Calculations on the reaction [C4H10N]* + MoCl5 → Cl* + [C4H10N]MoCl4* at a full inhibitor layer of butylamine (bound by BuNH2 → C4H10N* + ½ H2; 5.9 per nm²), less one molecule per cell, on bare (110) face of molybdenum (1.54 nm² cell, gas at 10 Pa) with transition-state theory on r2SCAN+rVV10 (remark: not checked against measurements; from a constrained structure, not a true saddle; the adsorbed precursor is ionized, so this holds only at about one per cell; the top may be a constrained point on the way into the layer; with estimated vibrations) yield a log10 of the net turnover frequency in s⁻¹ at 250 °C, neglecting competing reactions of 4.1, a log10 of the net turnover frequency in s⁻¹ at 400 °C, neglecting competing reactions of 4.1 and a log10 of the net turnover frequency in s⁻¹ at 550 °C, neglecting competing reactions of 4.0.
Calculations on body-centered cubic lithium with GGA-PBEsol (remark: not checked against measurements) yield a (ħω_p)² of 45.2 eV².
Calculations on the gas-phase dissociation GaMe3(PH3) → GaMe3 + PH3 with B2GP-PLYP-D3(BJ)//ωB97X-D3(BJ) (remark: not checked against measurements) yield a ΔE_diss(0 K) of 0.35 eV.
Calculations on interfacial F in the Ir(111)/N-TiN(111) coincidence interface (N-terminated TiN) (substituting on the most open Ir site, one solute atom per 1.02 nm², matched at 16:13 surface cells, rotated by 13.9°, TiN strained by 0.8% and 0.8%) with r²SCAN (remark: not checked against measurements; an idealized interface, with no sites tried inside the TiN; the solute relaxes over 1 Å off that site) yield an energy of the segregated solute minus that of the solute on a substitutional site in bulk Ir of -2.09 eV.
Calculations on a Zn atom (neighbours O at 1.93, 2.01 and 2.11 Å; H at 1.78 Å; nearest metal Ga at 2.79 Å; 1.66 Å from the defect) at an O vacancy holding one H (charge -1; as H on metal; the missing O was bonded to 2 In, 1 Ga and 1 Zn; nearest metals Zn at 1.7 Å, Ga at 1.7 Å, In at 2.0 Å, In at 2.3 Å and Zn at 3.2 Å) in a-InGaZnO₄ cooled at a rate of 3 × 10¹² K/s with HSE06 on r2SCAN geometries (remark: such values missed their lab check; a learned potential made the glass; it may ionize in a larger cell; metals trap two of the electrons, and in HSE06 such forms are almost never as stable as charge +1) yield a ⁶⁷Zn quadrupolar coupling constant C_Q of 16.5 MHz and a quadrupolar asymmetry of 0.67.
Calculations on Si randomly substituted for Al in aluminum in Fm-3m (2.9 per 100 lattice sites) with GGA-PBEsol yield a minimum Si–Si nearest-neighbor distance of 2.93 Å, a minimum interatomic distance r_min for Si-Al pairs of 2.74 Å and a minimum Al–Al nearest-neighbor distance of 2.75 Å.
With RPBE//rev-vdW-DF2, we obtain for Al(N(CH₃)₂)2 → Al(N(CH₃)₂) + N(CH₃)₂ (all species adsorbed, RhAl(110), Al/Rh termination) an activation barrier relative to the adsorbed reactant of 0.62 eV.
Calculations on the abstraction In(CH₃)₃(g) + Cl(g) → In(CH₂)(CH₃)₂(g) + HCl(g) with transition-state theory with Eckart tunneling on PW6B95-D3(BJ)//ωB97X-D3(BJ) (remark: overstated, as the saddle lies below the reactants; the pair may be trapped as a complex) yield a log₁₀ of the rate coefficient in cm³ molecule⁻¹ s⁻¹ at 100 °C in the high-pressure limit of -9.4, a log₁₀ of the rate coefficient in cm³ molecule⁻¹ s⁻¹ at 200 °C in the high-pressure limit of -9.5, a log₁₀ of the rate coefficient in cm³ molecule⁻¹ s⁻¹ at 300 °C in the high-pressure limit of -9.7 and a log₁₀ of the rate coefficient in cm³ molecule⁻¹ s⁻¹ at 400 °C in the high-pressure limit of -9.9.
Calculations on B at the Ru(0001)/Ta-terminated WC-type TaN(0001) coincidence interface (one solute atom per 1.01 nm², matched at 16:13 surface cells, rotated by 13.9°, TaN strained by 2.2% and 2.2%) with r²SCAN (remark: not checked against measurements; an idealized interface, with no sites tried inside the TaN; the host has moments that may be an artifact; the conductor would break within itself first) yield a free-surface segregation energy from an interstitial site in bulk Ru (negative if bound), solute on the TaN fracture surface of -1.38 eV.
Calculations on the pre-reaction complex of the gas-phase ligand exchange CuCl + Si₂H₆ → CuH + SiH₃SiH₂Cl (singlet) with ωB97X-D3(BJ) yield a ΔS(298 K, 1 bar) relative to separated reactants of -131.6 J/(mol K), a bond length d_Cu–Si of the additional bond between the two reacting species of 2.39 Å, a Mayer bond order of the additional Cu–Si bond between the two reactants of 0.49 and a sum of Hirshfeld charges on the atoms of the first reactant of -0.08 e.
Calculations on BuSH adsorbed on Ir(111), with a quarter layer of O in fcc hollows (2×2) (coverage 0.98 per nm², intact) with vdW-DF2 (remark: not checked against measurements) yield an E_slab+ads − E_slab − E_ads,free of -1.27 eV.
Calculations on CoH(PF₂)(PF₃)₂* dissociation into CoH(PF₃)₂* and PF₂* on the Al/Co-terminated CoAl(110) surface with r2SCAN+rVV10//rev-vdW-DF2 (remark: the same calculation in rev-vdW-DF2 missed its lab check; the program warned about an electronic state; the slab's lower magnetic state isn't used) yield an activation barrier relative to the adsorbed reactant of 0.73 eV.
Calculations on Cl substituting for Al in an off-center position in Pt2Al3 in P-3m1 (the 1a Al site) with PBEsol + defect scattering theory (remark: not checked against measurements; spin-orbit coupling would change it) yield a direction-averaged residual resistivity per atomic percent in the dilute limit of 27.1 μΩ cm per at.%.
With ωB97X-D3(BJ), we obtain for the gas-phase ligand-exchange TS for SiHCl₃ + AlI₃ → SiCl₃I + AlHI₂ (singlet path) a length of the breaking Si–H bond of 1.58 Å, a Mayer bond order for the Si-H bond being cleaved of 0.56, a length of the breaking Al–I bond of 2.52 Å, a Mayer bond order for the Al-I bond being cleaved of 0.86, a Si···I separation in the nascent bond of 2.78 Å and a Si–I Mayer bond order (forming bond) of 0.60.
Calculations on Co(0001) with adsorbed CH₂CNHC with rev-vdW-DF2 yield a net Bader charge of the adsorbate of -0.85 e, a ΔΦ (after minus before adsorption) at one adsorbate per 0.85 nm² of -0.73 eV and a highest harmonic vibrational frequency of the adsorbate of 3305 cm^-1.
Calculations on a free pair of neutral xenon and thallium atoms (lowest electronic state found, classical scattering by the repulsive part of the potential, by centre-of-mass energy) with scalar-relativistic MP2 (remark: not checked against measurements) yield a transport cross-section σtr at E = 100 eV of 6.32 Å² and a transport cross-section σtr at E = 300 eV of 4.08 Å².
With TASK, we obtain for V_O defect in the interface region of a-Al₂O₃ on a-InGaZn₄O₇ (5.0 Å into the amorphous InGaZn4O7 from interface 1, at a site bonded to 1 Ga + 3 Zn) (remark: one site in one model; a metastable level in HSE06; the glass itself may hold the carrier; includes a wider rearrangement of the stack; the same calculation in HSE06 missed its lab check) a (+1/0) charge transition level above the VBM of amorphous InGaZn₄O₇ of 0.29 eV.
Calculations on a Ga DB backed by three As atoms near the GaAs(110)/HfO₂ interface (1.0 Å into the GaAs from interface 1, the upper (110) face of GaAs against HfO2, total charge 0, reaction: Ga• + H2 → Ga-H + H) with r2SCAN+rVV10 (remark: one path at one site in one model; the H2 is bound to the site; the released atom ends up bonded, not free; the products have a lower arrangement; not checked against measurements) yield a final-state energy on the reaction path, measured from the unreacted neutral dangling bond and isolated H₂ of 0.53 eV.
Calculations on the (102) surface of Ni2Si in Pnma (outer planes as cut: Ni2/Ni/Ni/Si at depths of 0.0/0.5/0.9/1.1 Å, axes: 5.0 × 3.7 × 7.0 Å) with rev-vdW-DF2 (remark: not checked against measurements) yield a specific surface energy of 2.20 J/m².
Calculations on the fifth transition state in the aqueous cleavage of the Si-N bond of Si(NH2)3-N(SiH3)2 (a cluster model of silicon nitride) by HF (3 further explicit waters, etchant at 1 mol/L, associative path; at this point: Si-N breaks) with B3LYP-D4/C-PCM yield an interatomic distance r(Si-N) for the bond to the departing group of 2.275 Å and a magnitude of the imaginary frequency ν‡ of 55 cm^-1.
With GGA-PBEsol, we obtain for anatase TiO2 with 1 In for Ti and 1 Sb for Ti in 8 formula units (lowest arrangement found, stress-free, space group P1) (remark: not checked against measurements) a lowest zone-centre optical mode frequency (24-atom cell, LO–TO splitting neglected) of 46 cm^-1 and a frequency of the hardest optical Γ mode in the 24-atom cell with no LO-TO correction of 812 cm^-1.
Calculations on the gas-phase abstraction reaction of PtCl₂(CO)₂ with SiCl₃ to give PtCl(CO)₂ and SiCl₄ with r2SCAN-D4//ωB97X-D3(BJ) (remark: the same calculation in ωB97M-V missed its lab check on activation energies; strong spin-orbit coupling is left out) yield an activation enthalpy at 298 K relative to the separated reactants on the doublet surface of -29.8 kJ mol⁻¹.
Calculations on a free pair of neutral beryllium and calcium atoms (lowest electronic state found, relative to the separate atoms) with scalar-relativistic CCSD(T) (remark: not checked against measurements) yield an E_int at R = 0.07 Å of 10276.3 eV, an E_int at R = 0.1 Å of 6097.2 eV, an E_int at R = 0.125 Å of 4303.4 eV, an E_int at R = 0.15 Å of 3200.5 eV, an E_int at R = 0.2 Å of 1950.3 eV and an E_int at R = 0.25 Å of 1269.1 eV.
Calculations on a surface Ni atom (bonded to 4 Si, and to Ge of the adsorbate; 0.1 Å above the adsorbate-free surface's top heavy atom) beside reacted GeCl4 (split into Cl3Ge (on Ni and Si) and Cl (on Si)) on clean (010) face of orthorhombic NiSi (Pnma, shortest axis b) (coverage 0.89 per nm²) with r2SCAN+rVV10 (remark: the thin slab distorts; the surface is metastable, as it has a lower form; other products may be lower) yield a shortest Ni–Si bond length of 2.27 Å, a longest Ni–Si bond length of 2.40 Å and a d(Ni–Ge_ads) of 2.27 Å.
With HSE06 on r2SCAN+rVV10 geometries, we obtain for vacancy-compensated Ba-doped Pca2₁ HfO₂, Ba on 3.12% of cation sites and vacancies on 1.56% of O sites (clamped to the polar phase's (001) plane at +1% biaxial strain, in its own lowest orientation, one quasi-random Hf31BaO63 cell) (remark: not checked against measurements) a calculated energy gap (counting any defect levels) of 5.58 eV.
With PBEsol + transition-state theory with r2SCAN vibrations, we obtain for complex of one Sc atom on an Al site and one Al vacancy in Al₂Sc in Fd-3m (remark: the same calculation in r2SCAN missed its lab check on diffusion in compounds) a log10 of the defect diffusion coefficient in cm²/s at 300 °C of -11.2.
With r2SCAN+rVV10, we obtain for tricarbonyl(trimethylenemethane)ruthenium adsorbed on a full inhibitor layer of C6H6 (bound by C6H6 → C6H6*; 2.5 per nm²) on bare (0001) face of ruthenium (1.57 nm² cell) (remark: not checked against measurements) a molecular adsorption energy (negative if bound) of -0.54 eV.
Calculations on the reaction Si2H6* + Cl* → SiH3SiH2* + HCl* on Si-terminated tetragonal WSi2(112) with optB88-vdW//rev-vdW-DF2 (remark: the same calculation in rev-vdW-DF2 missed its lab check; a lower path, on which other bonds change too, may exist) yield a reaction barrier referenced to the separately adsorbed reactants of 1.50 eV.
With r2SCAN + T-matrix and Boltzmann transport, we obtain for interstitial Zn in BN in F-43m (charge +2, no free-carrier scattering, 1e20 defects/cm³, 300 K, relaxation-time approximation) (remark: this method missed its lab check on dopants that give free carriers; the defect's scattering is probably a little low) a vibrational frequency below which modes carry 50% of the phonon heat flux of 9.1 THz and a MFP at the 50% point of the phonon thermal conductivity accumulation function of 100 nm.
With r2SCAN+rVV10, we obtain for the reaction [C3H9O3Si]* + Hf(NMe2)4 → NMe2* + [C3H9O3Si]Hf(NMe2)3* (Hf(NMe2)4 = tetrakis(dimethylamido)hafnium) at a full inhibitor layer of trimethoxy(phenyl)silane (bound by SiPh(OMe)3 → SiC9H13O3* + ½ H2; 1.3 per nm²) on bare (110) face of tungsten (1.48 nm² cell) (remark: not checked against measurements) a reaction energy with the products still adsorbed, referenced to the separated reactants of -1.42 eV.
With harmonic transition-state theory on optB88-vdW//rev-vdW-DF2, we obtain for the reaction Cu(hfac)(vtms)* → Cu(CF3C(O)CC(CF3)O)(vtms)* + H* on Al-terminated θ-CuAl2(001) precovered with 15.9 Al per nm² (1.83 nm² cell, hfac: hexafluoroacetylacetonate, vtms: vinyltrimethylsilane, SiC5H12) (remark: the same calculation in rev-vdW-DF2 missed its lab check on clean surfaces' barriers; the barrier may be far too high, as the path may not begin at the reactant's lowest pose; may be too fast, as any rise to the separated fragments isn't counted) a log10 of the reaction probability per gas-surface collision at 300 °C of 0.0.
Calculations on antipolar orthorhombic (Pbca) Hf0.5Zr0.5O2 with Ge on 6.25% of the cation sites (clamped to the polar phase's (111) plane at 0% biaxial strain, in its own lowest orientation, one quasi-random Hf15Zr15Ge2O64 cell) with r2SCAN+rVV10 yield an average AIM (Bader) charge of Ge of 2.49 e, an average AIM (Bader) charge of Hf of 2.73 e, an average AIM (Bader) charge of Zr of 2.69 e and an average AIM (Bader) charge of O of -1.35 e.